First-principles data

Cs$_{2}$SrCrCl$_{6}$ (I4/mmm) by r2SCAN+U+rVV10 -> in-plane electron effective mass m*$_{ab}$ 1.3 mₑ
TlVO$_{3}$ (thallium metavanadate) (Pbcm) by DFT-r2SCAN -> closest V–O contact distance 1.63 Å, closest Tl–O contact distance 2.83 Å
Nb$_{14}$SnSb (Cmmm) by DFT-r2SCAN -> ⟨V$_{Bader}$⟩(Nb) 17.8 Å3, ⟨V$_{Bader}$⟩(Sn) 21.9 Å3, ⟨V$_{Bader}$⟩(Sb) 23.3 Å3
Sc$_{2}$ZnGa$_{2}$ (C2/m) by DFT-r2SCAN -> rigidity modulus 59.2 GPa, E-modulus 145 GPa, Poisson coefficient 0.23, ρ$_{calc}$ 5.33 g cm⁻³, inverse volume compressibility 88.6 GPa, A$_{U}$ 0.12
Pt$_{3}$Cu$_{2}$Au (Fddd) by DFT-r2SCAN -> bare intraband plasma frequency ħω_p 3.59 eV, minimum unscreened ħω_p over polarizations 3.36 eV, −ε$_{1}$/ε$_{2}$ at 633 nm 0.62, solar absorptance at zero transmittance 30 %, luminous transmittance T$_{lum}$ for a 10 nm thin film 21 %, spectral extent of optical hyperbolicity 0.00 eV
FeIr (Pm$\bar{3}$m) by DFT-r2SCAN -> Fe 3d projected DOS at the Fermi level (states/eV per Fe atom) 0.25, Ir 5d projected DOS at the Fermi level (states/eV per Ir atom) 0.21
Sb$_{2}$TeS$_{2}$ (R$\bar{3}$m) by DFT-HSE06 -> calculated bandgap energy 1.19 eV
BaAu$_{5}$In (R$\bar{3}$m) by DFT-HSE06 -> calculated E$_{g}$ (with SOC) 0.00 eV
CaRh$_{2}$GaP (I4mm) by DFT-r2SCAN -> average interband ε₂ between 800 and 2500 nm 21
SrFeOSe (Pnma) by DFT-r2SCAN -> ⟨V$_{Bader}$⟩(Sr) 18.5 Å3, ⟨V$_{Bader}$⟩(Fe) 13.7 Å3, ⟨V$_{Bader}$⟩(O) 15.4 Å3, ⟨V$_{Bader}$⟩(Se) 35.8 Å3
RbMnMo$_{2}$O$_{8}$ (C2/m) by r2SCAN+U shifted to the HSE06 gap -> optical absorption edge at 1 μm⁻¹ (direct transitions only) 4.18 eV, calculated E$_{onset}$ − E$_{g}$ 0.82 eV, optical absorption edge at 10 μm⁻¹ (direct transitions only) 4.46 eV, α$_{direct}$ at λ = 589 nm 0.00 per μm, ideal PCE at 0.5 μm absorber thickness (direct transitions only) 0.2 %
C$_{22}$H$_{28}$N$_{2}$O$_{2}$S$_{2}$ (C2) by r2SCAN+rVV10 -> cell volume per atom 9.1 A^3/atom